Task: estimate the HSE06 ΔSCF on r2SCAN geometries result for the Lu_{Hf}–V_{O} pair in monoclinic HfO2 (charge -1, on the O site with 4 Hf at 2.14 to 2.25 Å, atom: Lu with 6 O at 2.14 to 2.29 Å, part of the defect) (remark: such values missed their lab check, which had only other elements).
Answer: ΔEB(Lu 4d) relative to Lu_Hf (q = -1) -0.16 eV